Task: estimate the MACE-MPA-0 (machine-learned potential) result for AsIn3Sb2 (P-3m1) (P3m1 order with 17% unlike pairs) (remark: doubtful: a label or description may not fit the structure that was computed).
Answer: energy measured from that of the P-3m1 ordering with an unlike-pair fraction of 33% 0.022 meV per atom